Simulation summary

chalcopyrite lithium aluminum telluride
functional: r2SCAN, of the electrons alone, at long wavelengths
Δn: 0.054
real part of the refractive index: 2.370

ZrTiS₆ (space group No. 6)
functional: r2SCAN, of the electrons alone
Δn: 0.784
real part of the refractive index: 2.868